Q: What does r2SCAN give for a complex of Al replacing Ga and a N self-interstitial (Al_Ga–N_i) in GaN (gallium(III) nitride) (defect charge +1, Cs point symmetry)?
A: The bond length N-N (at the defect) is 1.268 Å, the mean distance from Al to 4 N neighbours (for the defect's Al) is 1.867 Å and the net spin moment is 2 μB.

Task: estimate the r²SCAN+rVV10 result for an N atom (bonded to N and O, and to 2 W of the surface) of intact adsorbed N2O on clean (110) surface of tungsten (surface concentration Γ = 0.88 nm⁻²) (remark: at best metastable, as a reacted form is lower).
Answer: bond length N-N 1.39 Å, bond length N-O 1.44 Å, shortest bond length N-W (to the surface) 2.11 Å, longest bond length N-W (to the surface) 2.17 Å and height above the adsorbate-free surface's top heavy atom 1.5 Å

Q: What does HSE06 at r²SCAN's lattice give for a complex of Hf replacing Al and a N self-interstitial (Hf_Al–N_i) in AlN (aluminum nitride) (defect charge 0, Cs point symmetry)?
A: The bond length N-N (at the defect) is 1.472 Å.